Computed values

According to r²SCAN on HSE06 geometries, the Hg_Al defect in 2H-aluminum nitride (charge +1, spin 1, about Cs symmetry, nucleus: Al with 4 N at 1.87 to 1.92 Å, 1.92 Å from the atom with the most spin) (remark: the isotropic part lacks core polarization) has an isotropic ²⁷Al hyperfine coupling a of -9.04 MHz and an axial ²⁷Al hyperfine coupling b (A∥ = a + 2b) of 0.48 MHz.

At the DD-PBE0 on HSE06 geometries level, the (C_O + La_Al) complex in alpha-alumina (charge -1, spin 1/2, about C1 symmetry, nucleus: Al with 5 O at 1.84 to 2.07 Å and 1 C at 1.91 Å, 1.91 Å from the atom with the most spin) (remark: the isotropic part lacks core polarization) shows an isotropic ²⁷Al hyperfine coupling a of -41.1 MHz and an axial ²⁷Al hyperfine coupling b (A∥ = a + 2b) of 2.48 MHz.